DFT results

Crystal & Symmetry & Case & Theory & Work function [eV] \\
\hline
L12 YAl3 & Pm-3m & (111) surface & r²SCAN & 4.1 \\